Na2HfI6 (R-3), sheet, 1 layer by HSE06+D3 => computed band gap 3.43 eV